Simulation summary

Task: estimate the r²SCAN result for Re2IrB6 [Cmcm].
Answer: depth of absorption at 30.4 nm by TDDFT 29.6 nm, depth of absorption at 58.4 nm by TDDFT 5.3 nm, reflectance at 30.4 nm by TDDFT 1.26 % and reflectance at 58.4 nm by TDDFT 46.7 %